[DFT-LDA] Na₂CS₃ [#15], S_C⁰, 36-atom cell, from the pure elements (remark: doubtful: it includes the strain energy of another functional's geometry): energy of formation = -0.67 eV
[r2SCAN+rVV10] (100)-oriented intermetallic Co₂PtNi surface [#139], 3.6 Å film: net magnetic moment μ = 1.34 Bohr magnetons per atom
[r2SCAN0] HfZrSe10 [Amm2] (remark: doubtful: it includes the strain energy of another functional's geometry): mixing enthalpy with respect to Cmcm ZrSe₅ and Cmcm HfSe₅ = 0.046 meV atom⁻¹
[HISS] NaNiAsO4 [R-3]: theoretical largest spacing between adjacent energy levels near the Fermi level = 5.730 eV, theoretical HOMO-LUMO energy gap ΔEHL = 5.730 eV, maximum spin magnetic moment on a single atom = 1.778 Bohr magnetons
[PET-OMat-S (machine-learned potential)] intermetallic SrPd₄Bi₂ [#136]: volume = 22.0 A^3/atom
[r2SCAN+D3(BJ)] 2H-NbS₂, vanadium substituting for Nb, 1 in 8 (remark: doubtful: the cells may be in different spin or electronic states, so their differences needn't come from the stated change): electronic density of states near the Fermi level (within about 0.4 eV) = 0.368 states/eV per atom
[HSE06 hybrid DFT] Ti6GeSi2 [P31m], neutral Ge vacancy, 54-atom cell, from the pure elements (remark: doubtful: it includes the strain energy of another functional's geometry): energy of formation = 3.03 eV
[DFT (PBEsol)] AgNi2AsO6 [R3]: theoretical HOMO-LUMO energy gap ΔEHL = 0.000 eV
[r2SCAN meta-GGA] (101)-oriented intermetallic Y₅Au₄Al surface [#123], 7.0 Å film: surface energy γ = 1.33 J m-2
[HSE06 hybrid DFT] elpasolite FeNaK₂F₆: theoretical largest spacing between adjacent energy levels near the Fermi level = 5.266 eV, theoretical HOMO-LUMO energy gap ΔEHL = 5.266 eV, maximum spin magnetic moment on a single atom = 4.107 Bohr magnetons
[SevenNet-l3i5 (machine-learned potential)] MoSn5 [I4/mcm], neutral Sn-on-Mo antisite, 24-atom cell, Mo-rich: energy of formation = 1.35 eV
[r2SCAN+D3(BJ)-ATM] platinum aluminum germanide Pt₇AlGe₂ [#139], (100) surface plane, 7.9 Å film: electronic density of states near the Fermi level (within about 0.2 eV) = 0.514 states/eV per atom
[DFT-LDA] zirconium tantalum selenide Zr₂TaSe₆, 2D sheet: electronic density of states near the Fermi level (within about 0.4 eV) = 0.407 states/eV per atom
[HSE06 hybrid DFT] Al₂Ga₃N₂P₃ [#119], Gaᵢ⁰, 50-atom cell, from the pure elements (remark: doubtful: it includes the strain energy of another functional's geometry): energy of formation = 2.61 eV
[r2SCAN meta-GGA] Nb3MoAl2C2 [P3m1], V substituting for Nb (site 1 of 3), 1 in 12: energy of substitution = 0.24 eV
[HSE06 hybrid DFT] (110)-oriented intermetallic MoPtPd surface [#44], 11.2 Å film (remark: doubtful: it includes the strain energy of another functional's geometry): surface energy γ = 2.15 J m-2